AcCdSbSe (Pmmn), (103) surface by r2SCAN+rVV10 => E_vac − E_F 3.65 eV